DFT results

PBE+D3 predicts that the indium gallium sulfide In3GaS4 (space group Cm) has a hole eff. mass (directional harmonic avg.) of 0.285 m_e.
DFT-PBE predicts that γ-TiFeH2 (space group Cmmm) (initialized in the P2/m phase) (remark: not the ground state) has a ΔHf of -0.3 eV atom⁻¹.